DFT results

zinc-blende aluminium arsenide (F-43m, no. 216), temperature: 450
functional: r2SCAN+rVV10
highest principal lattice thermal conductivity (LTC) at 450 K from an r2SCAN phonon BTE calculation: 58.66 W m-1 K-1
isotopically pure average lattice thermal conductivity at 450 K (r2SCAN, BTE): 58.66 W m-1 K-1
proportion of heat-carrying phonon scattering due to four-phonon interactions in an r2SCAN BTE calculation at 450 K: 24.4 %
mean free path above which phonons carry half of the heat at 450 K (Boltzmann transport, r²SCAN): 230.8 nm
r2SCAN phonon thermal conductivity in the a direction at 450 K from Boltzmann transport theory: 58.66 W m-1 K-1
κ<sub>ph</sub>(450 K) parallel to b from the Peierls–Boltzmann equation at the r²SCAN level: 58.66 W m-1 K-1